Simulation summary

We ran DFT-r2SCAN on BaAgO<sub>2</sub> (barium silver oxide) in Cmmm and found that its DOS within ~0.4 eV of E<sub>F</sub> is 0.172 states/eV per atom, its VRH shear modulus G is 50.45 GPa, its VRH Young's modulus is 128.7 GPa, its Hill-averaged Poisson ratio is 0.276, its longitudinal sound speed in the polycrystalline material is 4.867 km/s and its speed of sound (shear waves, polycrystal) is 2.709 km/s. We ran DFT-HSE06 on a (100)-oriented surface of BCCuY in P4/nmm (3.5 Å film) (remark: doubtful) and found that its DOS within ~0.2 eV of E<sub>F</sub> is 0.285 states/eV per atom. We ran PET-OMAD-S (machine-learned potential) on CdMgZnS3 in Pm and found that its VRH shear modulus G is 20.08 GPa, its VRH Young's modulus is 54.42 GPa, its maximum phonon frequency at Γ (simulation cell) is 358.0 cm^-1, its formation energy referenced to the R3m phases of CdZn<sub>2</sub>S<sub>3</sub> and CdMg<sub>2</sub>S<sub>3</sub> is 3.773 meV/atom, its Hill-averaged Poisson ratio is 0.355 and its longitudinal sound speed in the polycrystalline material is 4.891 km/s. When a substitutional copper impurity at the cadmium site (Cu<sub>Cd</sub>) (site 3 of 4) in Cd<sub>4</sub>Se<sub>3</sub>Te<sub>3</sub>Zn<sub>2</sub> in P3m1 (1 in 12) is calculated with DFT-HSE06 (remark: doubtful: it includes the strain energy of another functional's geometry), the ΔE<sub>sub</sub> is 1.17 eV.